Calculated properties

Formula, Space group, Functional, Remark, Mean electronic relative permittivity, Long-wavelength refractive index (mean over directions)
trigonal TiSiC2, "P3m1, No. 156", N12, doubtful, 14.71, 3.835